yttrium nickel silicide (YNi$_{4}$Si$_{2}$) (space group No. 136), spin polarisation off | DFT-r2SCAN | density: 6.81 g/cm³ | cohesive energy: 5.23 eV/atom | states at Fermi level: 0.77 per eV per atom
NaCl-type SrO | r2SCAN+rVV10 | energy of formation: -3.04 eV per atom [observed: formation enthalpy -592 kJ/mol, or -3.068 eV/atom (NaCl type, 298 K)]